Calculated properties

compound  case  theory  remark  Bader charge of the reacting Co atom at the transition state [e]  Bader charge of the reacting C atom at the transition state [e]  Bader charge of the reacting H atom at the transition state [e]
bare cobalt(0001)  reaction Ru(EtCp)2 → C14H17Ru* + H* (by C-H scission; Ru(EtCp)2 = bis(ethylcyclopentadienyl)ruthenium) at a full inhibitor layer of aniline (bound by aniline → C6H6N* + ½ H2; 2.0 per nm²), slab cell with a surface area of 1.47 nm²  r2SCAN+rVV10  the inhibitors move aside, over an unknown barrier  0.09  -0.27  -0.10